DFT results

one W adatom on unsupported graphene with a tri-vacancy
functional: RPBE on r2SCAN+rVV10 geometries
remark: not checked against measurements; may not be converged; leaving the opening costs more
penetration barrier through the sheet from the landing site: 0.36 eV

oxygen-vacancy–hydrogen complex near the interface of an amorphous HfO2 film on amorphous InGaZnO4, 1.0 Å into the amorphous InGaZnO4 from interface 1
functional: HSE06
remark: one site in one model; shallow levels aren't counted; the passivant doesn't stay bonded at the defect; includes a wider rearrangement of the stack
charge state stable throughout the band gap of amorphous InGaZnO4: 3 e

wurtzite Ga0.75Sc0.25N with Al on 8.33% of the cation sites, stress-free, one quasi-random Ga32Sc12Al4N48 cell
functional: PBEsol
remark: not checked against measurements
low-frequency dielectric constant for E ⊥ c, clamped cell: 10.82
ε_∥(0) for E ∥ c at fixed strain: 13.15

bare (111) face of copper, reaction MoCp2H2 → MoH2(C5H5)* + C5H5* (MoCp2H2 = bis(cyclopentadienyl)dihydridomolybdenum), 0.88 nm² cell
functional: optB88-vdW//r2SCAN+rVV10
remark: not checked against measurements
reaction energy from the separated reactants to the adsorbed products, with the surface annealed: -0.73 eV

SiClF2 adsorbed on Si/Ti-terminated C54-TiSi2(131) (axes a < b < c)
functional: rev-vdW-DF2
remark: this method missed its lab check
formation energy referenced to gas-phase HF, SiH4, HCl and H2: -5.07 eV

β-Si3N4 (space group P63/m), interstitial nitrogen, net spin 0 μB at charge -1 and 1 μB at charge -2, in a metastable form at charge -1
functional: HISS
remark: one charge is never the lowest (negative U); from an extrapolated curve; such barriers missed their lab check, and real ones can be far lower
classical barrier for electron capture at charge state -1 (configuration-coordinate diagram): 0.44 eV
ΔE_b for e⁻ capture (Marcus), initial charge state -1: 0.27 eV
E_b (Marcus), hole capture, q = -2: 0.11 eV

an isolated pair of neutral Ar and Y atoms, lowest electronic state found, positive if the Y end is positive
functional: scalar-relativistic r2SCAN
dipole moment μ at an interatomic distance of 1.2 Å: -0.28 D
dipole moment μ at an interatomic distance of 1.3 Å: -0.26 D
dipole moment μ at an interatomic distance of 1.4 Å: 0.15 D
dipole moment μ at an interatomic distance of 1.5 Å: 0.19 D
dipole moment μ at an interatomic distance of 1.6 Å: -0.03 D
dipole moment μ at an interatomic distance of 1.8 Å: -0.96 D

gaseous CuCl(thf), name: chloro(tetrahydrofuran)copper
functional: ωB97M-V//ωB97X-D3(BJ)
E(cation, optimized) − E(cation, neutral geometry): -0.24 eV

bare tungsten(110) versus amorphous SiO2, OH coverage 4.1 nm⁻², initial uptake of trimethylaluminium after the inhibitor acetic acid (100 Pa; a layer with a one-molecule gap in each cell wherever it stays), precursor at 10 Pa
functional: transition-state theory on optB88-vdW//r2SCAN+rVV10 (no better than guessing on published processes)
remark: r2SCAN+rVV10 missed its lab check on sticking probabilities; first steps on ideal surfaces, not a film's selectivity; one patch of a glass that a learned potential made; the slab has a lower form; this approach missed its lab check on selectivity; uptake on SiO2 may be too low; uptake on W(110) is rough
decadic logarithm of the uptake rate ratio r(W(110))/r(SiO2) at 150 °C: -13.2

dissociative attachment of a free electron to SiFBr3 (gas phase, products SiBr3⁻ and F)
functional: PBE0-D3(BJ)//ωB97X-D3(BJ)
remark: not checked against measurements
thermochemical threshold E_th(0 K): 3.13 eV

one Y atom on free-standing pristine monolayer 1H-MoSe2
functional: r2SCAN+rVV10
remark: this method missed its lab check
−ΔE_ads at the most stable site, relative to the free atom: 2.16 eV
E_TS − E_free atom for penetration through the sheet: -0.35 eV
adsorption energy at the most stable site relative to bulk Y, negative if more stable than the bulk: 2.18 eV
transition-state energy for passing through the sheet, relative to bulk Y: 3.98 eV

(Ca, Ge)-codoped w-AlN with Ca on 12.5% and Ge on 12.5% of cation sites, stress-free, one quasi-random Al36Ca6Ge6N48 cell, single domain
functional: LDA
remark: the same calculation in r2SCAN+rVV10 missed its lab check
piezoelectric strain constant d33: 7.1 pm/V
piezoelectric strain constant d31: -3.0 pm/V
piezoelectric strain constant d15: -4.5 pm/V
d33,f (clamped film, along c): 4.92 pm/V

exit-channel complex of the gas-phase GeCl4 + Al(CH3)3 → GeCl3CH3 + Al(CH3)2Cl ligand exchange, singlet
functional: r2SCAN-D4//ωB97X-D3(BJ)
remark: not checked against measurements
relative enthalpy ΔH at 298 K (isolated reactants taken as zero): -159.0 kJ mol⁻¹

ZnGaInO4 (space group P2/m), tungsten on the indium site, with its cations ordered, on the In site with 6 O neighbours at a mean 2.19 Å, net spin 0 μB at charge +3 and 1 μB at charge +2
functional: r2SCAN
remark: from an extrapolated curve; such barriers missed their lab check, and real ones can be far lower
classical barrier for electron capture at charge state +3 (configuration-coordinate diagram): 0.07 eV
ΔE_b for e⁻ capture (Marcus), initial charge state +3: 0.04 eV
E_b (Marcus), hole capture, q = +2: 0.03 eV

oxygen interstitial (O_i) in amorphous In-Ga oxide with In:Ga = 1:5, at a site where it rests at charge 0 as a peroxide ion, with O bonded to Ga at 1.89 Å, In at 2.19 Å, and O bonded to Ga at 1.92 Å, Ga at 1.99 Å
functional: HSE06
remark: a learned potential made the glass; not checked against measurements, and a related check on crystals missed; a single hole may be bound too weakly; one site in one model; a lower form of another sort isn't counted
(0/−) CTL below the CBM: 1.03 eV
(−/2−) CTL below the CBM: 1.93 eV
(0/−) CTL above the VBM: 2.11 eV
(−/2−) CTL above the VBM: 1.22 eV

aqueous cleavage of the Zn-O bond of Zn(OH)(H2O)2-OZn(OH)(H2O)2 (a cluster model of an oxide of In, Ga, Zn or Sn, such as IGZO or ITO) by HO2⁻ (keeping its O-O bond), 3 further explicit waters, etchant at 1 mol/L, a path on which the metal first binds the new group
functional: r2SCAN-D4/SMD//B3LYP-D4
remark: this method missed its lab check; the change with temperature is unreliable; the metal has fewer neighbors than in many solids, so may react far more easily than its film; the metal may hold too few waters; ωB97M-V's barriers on metals are below measured ones; forms with a further bridge, which can be much lower, were left out
log10 k (Eyring, per bond, k in s⁻¹, 80 °C, 1 M etchant): 9.5